formula	system	functional	remark	result
Zn_Hf near the a-HfO2/a-InGaZn4O7 interface	1.0 Å into the amorphous HfO2 from interface 1, at a site bonded to 5 O	HISS	one site in one model; a metastable level in HSE06; involves a charge at which the stack's own anions bond to each other; the same calculation in HSE06 missed its lab check	(+2/+1) charge transition level above the VBM of amorphous InGaZn4O7 2.00 eV; (+1/0) charge transition level above the VBM of amorphous InGaZn4O7 1.62 eV
N_O near the a-Al2O3/a-InGaZn4O7 interface	6.4 Å into the amorphous InGaZn4O7 from interface 1, at a site bonded to 1 Ga + 1 In + 2 Zn	HSE06 hybrid DFT	one site in one model; a metastable level; the glass itself may hold the carrier; this method missed its lab check	(0/-1) charge transition level above the VBM of amorphous InGaZn4O7 0.92 eV; E_c − E(0/-1), amorphous InGaZn4O7 1.55 eV; (0/-1) charge transition level above the VBM of amorphous Al2O3 0.59 eV; E_c − E(0/-1), amorphous Al2O3 4.84 eV